First-principles data

formula, space group, case, method, result, observed
Cu2FeRhO4, P2/m, "gap: HSE06, wavelength: 193, thickness: 500", "r2SCAN+U with independent particles and HSE06's gap, at long wavelengths", zero-frequency IPA refractive index n(0) 2.71; static birefringence Δn (IPA) 0.153, -
Br6ErMgRb, "P312, No. 149", "gap: HSE06, wavelength: 589, thickness: 500", "r2SCAN+rVV10 with independent particles and HSE06's gap, at long wavelengths", zero-frequency IPA refractive index n(0) 1.71; static birefringence Δn (IPA) 0.009, -
alpha-BiNbO4, -, "gap: HSE06, wavelength: 365, thickness: 500", "r2SCAN with independent particles and HSE06's gap, at long wavelengths", zero-frequency IPA refractive index n(0) 2.26; static birefringence Δn (IPA) 0.028, -
Ba16GeO17, P21/m, "gap: HSE06, wavelength: 589, thickness: 500", "r2SCAN+rVV10 with independent particles and HSE06's gap, at long wavelengths", zero-frequency IPA refractive index n(0) 2.00; static birefringence Δn (IPA) 0.123, -
CoO4V, "Cc, No. 9", -, "r2SCAN+U with independent particles and r2SCAN+U's gap, at long wavelengths", zero-frequency IPA refractive index n(0) 3.10, -
NaLuO2, R-3m, "gap: HSE06, wavelength: 589, thickness: 500", "r2SCAN with independent particles and HSE06's gap, at long wavelengths", zero-frequency IPA refractive index n(0) 1.83; static birefringence Δn (IPA) 0.088, -
Mn2O6Pt, "P-31m, No. 162", "gap: own, wavelength: 589, thickness: 500", "r2SCAN+U with independent particles and r2SCAN+U's gap, at long wavelengths", zero-frequency IPA refractive index n(0) 3.20; static birefringence Δn (IPA) 0.044, -
Ca6NbO8, "Cmmm, No. 65", "gap: G0W0, wavelength: 589, thickness: 500", "r2SCAN with independent particles and G0W0's gap, at long wavelengths", zero-frequency IPA refractive index n(0) 1.95; static birefringence Δn (IPA) 0.243, -
O31Sn16, "Fmm2, No. 42", "gap: G0W0, wavelength: 589, thickness: 500", "r2SCAN with independent particles and G0W0's gap, at long wavelengths", zero-frequency IPA refractive index n(0) 2.09; static birefringence Δn (IPA) 0.151, -
CaYNbVO6, Pc, "gap: own, wavelength: 589, thickness: 30", "r2SCAN+U with independent particles and r2SCAN+U's gap, at long wavelengths", zero-frequency IPA refractive index n(0) 2.58; static birefringence Δn (IPA) 0.153, -
CdSn2GeSe4, R3m, "gap: HSE06, wavelength: 589, thickness: 500", "r2SCAN with independent particles and HSE06's gap, at long wavelengths", zero-frequency IPA refractive index n(0) 3.88; static birefringence Δn (IPA) 0.157, -
Bi2MgO9PbTi2, "P3c1, No. 158", "gap: HSE06, wavelength: 450, thickness: 500", "r2SCAN with independent particles and HSE06's gap, at long wavelengths", zero-frequency IPA refractive index n(0) 2.38; static birefringence Δn (IPA) 0.104, -
Mn3O8Ta, "Cmmm, No. 65", "gap: HSE06, wavelength: 193, thickness: 500", "r2SCAN with independent particles and HSE06's gap, at long wavelengths", zero-frequency IPA refractive index n(0) 2.73; static birefringence Δn (IPA) 0.301, -
As7Ge7P24, "P-1, No. 2", "gap: HSE06, wavelength: 589, thickness: 500", "r2SCAN+rVV10 with independent particles and HSE06's gap, at long wavelengths", zero-frequency IPA refractive index n(0) 3.46; static birefringence Δn (IPA) 0.397, -
AlSb, -, "gap: HSE06, wavelength: 775, thickness: 500", "r2SCAN with independent particles and HSE06's gap, at long wavelengths", zero-frequency IPA refractive index n(0) 3.12; static birefringence Δn (IPA) 0.000, refractive index 3.4 (approximate)
F10Si3, "Pm, No. 6", "gap: HSE06, wavelength: 589, thickness: 500", "r2SCAN with independent particles and HSE06's gap, at long wavelengths", zero-frequency IPA refractive index n(0) 1.33; static birefringence Δn (IPA) 0.116, -